DFT results

the aqueous cleavage of the Si-O bond of Si(C3H7)(OH)2-OSiH3 (a cluster model of a low-k film or a silane's monolayer) by HF (3 extra explicit H2O, [etchant] = 1 M, associative pathway) was studied in ωB97M-V/C-PCM//B3LYP-D4 (remark: this method missed its lab check; in ωB97M-V/SMD it lies below a neighboring minimum, so is no barrier from that side), where its Gibbs energy of the second transition state relative to the separated reactants (H transfer, 25 °C) equals 54.6 kJ/mol and its Gibbs energy of the third transition state relative to the separated reactants (Si-O breaks, 25 °C) equals 43.3 kJ/mol. Within DLPNO-CCSD(T)/CBS//B3LYP-D4 plus ωB97M-V/SMD solvation, the reaction of HF with Si(OSiH<sub>3</sub>)<sub>2</sub>(OH)–OSiH<sub>3</sub> (model compound for SiO<sub>2</sub>) that cleaves the Si–O linkage in aqueous solution (3 extra explicit H2O, [etchant] = 1 M, associative pathway) (remark: this method missed its lab check; in ωB97M-V/SMD it lies below a neighboring minimum, so is no barrier from that side) is found to have a Gibbs energy of the second transition state relative to the separated reactants (H transfer, 25 °C) of 57.3 kJ/mol and a Gibbs energy of the third transition state relative to the separated reactants (Si-O breaks, 25 °C) of 48.7 kJ/mol. Within r²SCAN-D4/SMD//B3LYP-D4, the aqueous cleavage of the Ge-Cl bond of Ge(OH)3-Cl by water (3 further explicit waters, in pure water, associative path) (remark: this method missed its lab check; in ωB97M-V/SMD it lies below a neighboring minimum, so is no barrier from that side) is found to have a Gibbs energy of the second transition state relative to the separated reactants (H transfer, 25 °C) of 1.9 kJ/mol. Within PBE0-D3(BJ)/SMD//B3LYP-D4, In–O bond cleavage in In(OH)F(H<sub>2</sub>O)-OIn(OH)<sub>2</sub>(H<sub>2</sub>O) (a cluster model of In<sub>2</sub>O<sub>3</sub>) by F⁻ in aqueous solution (3 additional explicit water molecules, 1 M etchant, pathway in which the metal first binds the incoming group) (remark: this method missed its lab check; in ωB97M-V/SMD it lies below a neighboring minimum, so is no barrier from that side; includes the metal's uptake of water; the metal may hold too few waters; forms with a further bridge, which can be much lower, were left out) is found to have a Gibbs energy of the second transition state relative to the separated reactants (In-O breaks, 25 °C) of -8.0 kJ/mol. Within PBE0-D3(BJ)/SMD//B3LYP-D4, the oxidation of the Si–Sn bond in the SiGeSn cluster model Si(OH)<sub>3</sub>-SnH<sub>3</sub> by HO<sub>2</sub>⁻ in water (with 3 extra water molecules treated explicitly, 1 mol L⁻¹ etchant, oxidation via a multistep mechanism) (remark: this method missed its lab check; in ωB97M-V/SMD it lies below a neighboring minimum, so is no barrier from that side) is found to have a Gibbs energy of the second transition state relative to the separated reactants (Sn-O forms, Si-Sn breaks, O-O breaks and H transfer, 25 °C) of -7.1 kJ/mol. Within PBE0-D3(BJ)/SMD//B3LYP-D4, Si-N bond breaking in silicon nitride (modeled by the cluster Si(NHSiH<sub>3</sub>)<sub>2</sub>(OH)-NHSiH<sub>3</sub>) by an aqueous etchant of HF plus HCl (with 3 extra water molecules treated explicitly, 1 mol L⁻¹ preassembled etchant, via an associative pathway) (remark: this method missed its lab check; in ωB97M-V/SMD it lies below a neighboring minimum, so is no barrier from that side) is found to have a Gibbs energy of the second transition state relative to the separated reactants (H transfer, 25 °C) of -13.5 kJ/mol. the aqueous oxidation of the Si-H bond of Si(OSiH3)3-H (a cluster model of silicon's native oxide) by HO2⁻ (with 3 extra water molecules treated explicitly, 1 mol L⁻¹ etchant, oxidation via a multistep mechanism) was studied in ωB97M-V/C-PCM//B3LYP-D4 (remark: this method missed its lab check; probably too high, as this functional overestimates saddles with a long O-O bond), where its Gibbs energy of the second transition state relative to the separated reactants (H-O forms, Si-H breaks, O-O breaks and H transfer, 25 °C) equals 62.4 kJ/mol. Within ωB97M-V/C-PCM//B3LYP-D4, borosilicate glass B-O scission by H<sub>2</sub>PO<sub>4</sub>⁻ (aqueous, cluster model B(OH)<sub>2</sub>-OSi(OH)<sub>3</sub>) (3 extra explicit H2O, [etchant] = 1 M, associative pathway) (remark: this method missed its lab check; in ωB97M-V/SMD it lies below a neighboring minimum, so is no barrier from that side) is found to have a Gibbs energy of the second transition state relative to the separated reactants (H transfer, 25 °C) of 31.8 kJ/mol and a Gibbs energy of the third transition state relative to the separated reactants (B-O breaks, 25 °C) of 25.2 kJ/mol. the aqueous cleavage of the Si-O bond of Si(OH)2F-OSiH3 (a cluster model of SiO2) by water (helped by NH4⁺) (3 extra explicit H2O, [etchant] = 1 M, associative pathway) was studied in LC-ωPBE-D3(BJ)/SMD//B3LYP-D4 (remark: this method missed its lab check; in ωB97M-V/SMD it lies below a neighboring minimum, so is no barrier from that side), where its Gibbs energy of the second transition state relative to the separated reactants (H transfer, 25 °C) equals 47.2 kJ/mol and its Gibbs energy of the third transition state relative to the separated reactants (H transfer, 25 °C) equals 52.1 kJ/mol. Within r²SCAN-D4/SMD//B3LYP-D4, splitting of Si(CH<sub>3</sub>)(OH)<sub>2</sub>–OSiH<sub>3</sub> (a cluster mimicking low-k organosilica) at the Si–O bond by HCl under aqueous conditions (with 3 extra water molecules treated explicitly, 1 mol L⁻¹ preassembled etchant, via an associative pathway) (remark: this method missed its lab check; in ωB97M-V/SMD it lies below a neighboring minimum, so is no barrier from that side) is found to have a Gibbs energy of the second transition state relative to the separated reactants (Si-O breaks, 25 °C) of 91.9 kJ/mol. the aqueous cleavage of the B-O bond of B(OH)2-OSi(OH)3 (a cluster model of borosilicate glass) by HF with HCl (with 3 extra water molecules treated explicitly, 1 mol L⁻¹ preassembled etchant, via an associative pathway) was studied in r²SCAN-D4/SMD//B3LYP-D4 (remark: this method missed its lab check; in ωB97M-V/SMD it lies below a neighboring minimum, so is no barrier from that side), where its Gibbs energy of the second transition state relative to the separated reactants (H transfer, 25 °C) equals 12.6 kJ/mol. the aqueous cleavage of the Si-N bond of Si(NHSiH3)3-NH2 (a cluster model of silicon nitride) by F⁻ (3 further explicit waters, etchant at 1 mol/L, associative path) was studied in LC-ωPBE-D3(BJ)/SMD//B3LYP-D4 (remark: this method missed its lab check; in ωB97M-V/SMD it lies below a neighboring minimum, so is no barrier from that side), where its Gibbs energy of the second transition state relative to the separated reactants (H transfer, 25 °C) equals 46.2 kJ/mol. Within ωB97M-V/C-PCM//B3LYP-D4, H<sub>2</sub>F<sub>3</sub>⁻-mediated Si–Ge bond scission in the SiGe model cluster SiH<sub>2</sub>(GeH<sub>3</sub>)-GeH<sub>3</sub> in water (3 extra explicit H2O, [etchant] = 1 M, associative pathway) (remark: this method missed its lab check; no saddle was found, so a constrained structure stands in for it) is found to have a Gibbs energy of the second transition state relative to the separated reactants (Si-Ge breaks, 25 °C) of 90.8 kJ/mol. Within LC-ωPBE-D3(BJ)/SMD//B3LYP-D4, the aqueous cleavage of the Si-Si bond of Si(SiH3)2(OH)-SiH3 (a cluster model of silicon) by F⁻ with NH4⁺ (3 further explicit waters, etchant at 1 mol/L, its parts already together, associative path) (remark: this method missed its lab check; in ωB97M-V/SMD it lies below a neighboring minimum, so is no barrier from that side) is found to have a Gibbs energy of the second transition state relative to the separated reactants (Si-Si breaks, 25 °C) of 84.2 kJ/mol and a Gibbs energy of the third transition state relative to the separated reactants (H transfer, 25 °C) of 81.9 kJ/mol. Within ωB97M-V/C-PCM//B3LYP-D4, the aqueous cleavage of the P-O bond of PO(OH)2-OPO(OH)2 (a cluster model of phosphosilicate glass) by HF with H3O⁺ (with 3 extra water molecules treated explicitly, 1 mol L⁻¹ preassembled etchant, via an associative pathway) (remark: this method missed its lab check; in ωB97M-V/SMD it lies below a neighboring minimum, so is no barrier from that side) is found to have a Gibbs energy of the second transition state relative to the separated reactants (H transfer, 25 °C) of 44.5 kJ/mol. Within PBE0-D3(BJ)/SMD//B3LYP-D4, the aqueous cleavage of the Si-O bond of Si(OH)3-OAl(OH)2(H2O) (a cluster model of a silicate of Al) by water (helped by H3PO4) (3 further explicit waters, etchant at 1 mol/L, associative path) (remark: this method missed its lab check; in ωB97M-V/SMD it lies below a neighboring minimum, so is no barrier from that side; includes the metal's uptake of water; the metal may hold too few waters; forms with a further bridge, which can be much lower, were left out) is found to have a Gibbs energy of the second transition state relative to the separated reactants (H transfer, 25 °C) of 40.8 kJ/mol. the aqueous cleavage of the Ge-Ge bond of Ge(GeH3)F2-GeH3 (a cluster model of germanium) by HF2⁻ (3 further explicit waters, etchant at 1 mol/L, associative path) was studied in PBE0-D3(BJ)/SMD//B3LYP-D4 (remark: this method missed its lab check; the vibrations don't confirm a saddle), where its Gibbs energy of the second transition state relative to the separated reactants (Ge-F forms, Ge-Ge breaks and H transfer, 25 °C) equals 138.9 kJ/mol. Si-N bond breaking by F⁻ (aqueous, SiO_xN_y cluster model Si(OSiH<sub>3</sub>)(NH<sub>2</sub>)<sub>2</sub>-NHSiH<sub>3</sub>) (3 extra explicit H2O, [etchant] = 1 M, associative pathway) was studied in r²SCAN-D4/SMD//B3LYP-D4 (remark: this method missed its lab check; in ωB97M-V/SMD it lies below a neighboring minimum, so is no barrier from that side), where its Gibbs energy of the second transition state relative to the separated reactants (H transfer, 25 °C) equals 51.3 kJ/mol. Within PBE0-D3(BJ)/SMD//B3LYP-D4, the H<sub>3</sub>PO<sub>4</sub>-aided reaction of Si(NH<sub>2</sub>)<sub>3</sub>-NHSiF<sub>3</sub> (SiN cluster model) with liquid water to break the Si-N bond (3 extra explicit H2O, [etchant] = 1 M, associative pathway) (remark: this method missed its lab check; in ωB97M-V/SMD it lies below a neighboring minimum, so is no barrier from that side) is found to have a Gibbs energy of the second transition state relative to the separated reactants (H transfer, 25 °C) of -18.2 kJ/mol, a Gibbs energy of the third transition state relative to the separated reactants (2 H transfers, 25 °C) of -19.2 kJ/mol, a Gibbs energy of the fourth transition state relative to the separated reactants (H transfer, 25 °C) of -10.3 kJ/mol and a Gibbs energy of the fifth transition state relative to the separated reactants (H transfer, 25 °C) of -10.7 kJ/mol. the rupture of the Si–N linkage of Si(NHSiH<sub>3</sub>)<sub>2</sub>(NH<sub>2</sub>)–NH<sub>2</sub> (a molecular model of silicon nitride) on reaction with the F⁻ ion in water (3 extra explicit H2O, [etchant] = 1 M, associative pathway) was studied in LC-ωPBE-D3(BJ)/SMD//B3LYP-D4 (remark: this method missed its lab check; in ωB97M-V/SMD it lies below a neighboring minimum, so is no barrier from that side), where its Gibbs energy of the second transition state relative to the separated reactants (H transfer, 25 °C) equals 47.8 kJ/mol. Within r²SCAN-D4/SMD//B3LYP-D4, the aqueous cleavage of the Sn-O bond of Sn(OH)3-OIn(OH)2(H2O) (a cluster model of an oxide of In, Ga, Zn or Sn, such as IGZO or ITO) by H2O2 (keeping its O-O bond) (3 additional explicit water molecules, 1 M etchant, pathway in which the metal first binds the incoming group) (remark: this method missed its lab check; in ωB97M-V/SMD it lies below a neighboring minimum, so is no barrier from that side; includes the metal's uptake of water; the metal may hold too few waters; forms with a further bridge, which can be much lower, were left out) is found to have a Gibbs energy of the second transition state relative to the separated reactants (H transfer, 25 °C) of -109.8 kJ/mol. Within LC-ωPBE-D3(BJ)/SMD//B3LYP-D4, the aqueous cleavage of the Ge-Ge bond of GeHF2-GeH3 (a cluster model of germanium) by HF2⁻ (3 further explicit waters, etchant at 1 mol/L, associative path) (remark: this method missed its lab check; in ωB97M-V/SMD it lies below a neighboring minimum, so is no barrier from that side) is found to have a Gibbs energy of the second transition state relative to the separated reactants (Ge-F forms and 2 H transfers, 25 °C) of 63.5 kJ/mol. Within LC-ωPBE-D3(BJ)/SMD//B3LYP-D4, hydrolysis of the Ga–P bond in the GaP cluster model Ga(OH)<sub>2</sub>(H<sub>2</sub>O)-PH<sub>2</sub> by H2O in aqueous solution (6 extra explicit H2O, pure water, hydrolysis reaction) (remark: this method missed its lab check; in ωB97M-V/SMD it lies below a neighboring minimum, so is no barrier from that side; includes the metal's uptake of water; the metal may hold too few waters) is found to have a Gibbs energy of the second transition state relative to the separated reactants (Ga-P breaks, 25 °C) of 1.3 kJ/mol. Within LC-ωPBE-D3(BJ)/SMD//B3LYP-D4, the reaction in which Br<sub>2</sub> in water oxidizes the indium–nitrogen bond of the InN model cluster In(OH)<sub>2</sub>(H<sub>2</sub>O)-NH<sub>2</sub> (with 3 extra water molecules treated explicitly, 1 mol L⁻¹ etchant, oxidation via a multistep mechanism) (remark: this method missed its lab check; no saddle was found, so a constrained structure stands in for it; in ωB97M-V/SMD it lies below a neighboring minimum, so is no barrier from that side; includes the metal's uptake of water; the metal may hold too few waters) is found to have a Gibbs energy of the second transition state relative to the separated reactants (Br-Br breaks, 25 °C) of 5.9 kJ/mol. Within DLPNO-CCSD(T)/CBS//B3LYP-D4 plus ωB97M-V/SMD solvation, the aqueous cleavage of the Si-O bond of Si(OH)3-OB(OH)2 (a cluster model of borosilicate glass) by HF (3 further explicit waters, etchant at 1 mol/L, associative path) (remark: this method missed its lab check; in ωB97M-V/SMD it lies below a neighboring minimum, so is no barrier from that side) is found to have a Gibbs energy of the second transition state relative to the separated reactants (H transfer, 25 °C) of 35.2 kJ/mol and a Gibbs energy of the third transition state relative to the separated reactants (Si-O breaks, 25 °C) of 32.2 kJ/mol. the aqueous oxidation of the Si-H bond of SiF3-H by HO2⁻ (3 further explicit waters, etchant at 1 mol/L, multistep oxidation) was studied in ωB97M-V/C-PCM//B3LYP-D4 (remark: this method missed its lab check; probably too high, as this functional overestimates saddles with a long O-O bond), where its Gibbs energy of the second transition state relative to the separated reactants (H-O forms, Si-H breaks and O-O breaks, 25 °C) equals 9.4 kJ/mol. Within PBE0-D3(BJ)/SMD//B3LYP-D4, Si nitride Si-N scission by NH<sub>3</sub> (Si(NHSiH<sub>3</sub>)<sub>2</sub>(OH)-NHSiH<sub>3</sub> cluster, aqueous phase) (3 extra explicit H2O, [etchant] = 1 M, associative pathway) (remark: this method missed its lab check; in ωB97M-V/SMD it lies below a neighboring minimum, so is no barrier from that side) is found to have a Gibbs energy of the second transition state relative to the separated reactants (Si-N breaks, 25 °C) of 81.7 kJ/mol. Within ωB97M-V/C-PCM//B3LYP-D4, H<sub>2</sub>PO<sub>4</sub>⁻-mediated Mo–O bond scission in the MoO<sub>3</sub> model cluster MoO<sub>2</sub>(OH)-OMoO<sub>2</sub>OH in water (3 additional explicit water molecules, 1 M etchant, pathway in which the metal first binds the incoming group) (remark: this method missed its lab check; the vibrations don't confirm a saddle; includes the metal's uptake of water; the metal may hold too few waters; forms with a further bridge, which can be much lower, were left out) is found to have a Gibbs energy of the second transition state relative to the separated reactants (Mo-O breaks, 25 °C) of -28.3 kJ/mol. the aqueous cleavage of the Si-N bond of Si(NH2)3-N(SiH3)2 (a cluster model of silicon nitride) by HF with H3PO4 (3 further explicit waters, etchant at 1 mol/L, its parts already together, associative path) was studied in LC-ωPBE-D3(BJ)/SMD//B3LYP-D4 (remark: this method missed its lab check; in ωB97M-V/SMD it lies below a neighboring minimum, so is no barrier from that side), where its Gibbs energy of the second transition state relative to the separated reactants (H transfer, 25 °C) equals -57.5 kJ/mol. Within PBE0-D3(BJ)/SMD//B3LYP-D4, HF<sub>2</sub>⁻-induced rupture of the Si–Si bond in the model SiGe cluster Si(GeH<sub>3</sub>)(SiH<sub>3</sub>)(OH)-SiH<sub>3</sub> in water (3 extra explicit H2O, [etchant] = 1 M, associative pathway) (remark: this method missed its lab check; no saddle was found, so a constrained structure stands in for it) is found to have a Gibbs energy of the second transition state relative to the separated reactants (Si-Si breaks, 25 °C) of 78.9 kJ/mol. Si-O scission by H<sub>3</sub>PO<sub>4</sub>(aq) in Si(OH)<sub>3</sub>-OGa(OH)<sub>2</sub>(H<sub>2</sub>O) (Ga silicate cluster) (3 extra explicit H2O, [etchant] = 1 M, associative pathway) was studied in PBE0-D3(BJ)/SMD//B3LYP-D4 (remark: this method missed its lab check; in ωB97M-V/SMD it lies below a neighboring minimum, so is no barrier from that side; includes the metal's uptake of water; the metal may hold too few waters; forms with a further bridge, which can be much lower, were left out), where its Gibbs energy of the second transition state relative to the separated reactants (Si-O breaks, 25 °C) equals 27.8 kJ/mol. Si-O bond breaking by H2O, with assistance from H<sub>3</sub>PO<sub>4</sub>, in the water-solvated Si(OH)<sub>3</sub>-OSiF<sub>3</sub> cluster model of SiO<sub>2</sub> (3 extra explicit H2O, [etchant] = 1 M, associative pathway) was studied in ωB97M-V/C-PCM//B3LYP-D4 (remark: this method missed its lab check; in ωB97M-V/SMD it lies below a neighboring minimum, so is no barrier from that side), where its Gibbs energy of the second transition state relative to the separated reactants (H transfer, 25 °C) equals 64.8 kJ/mol.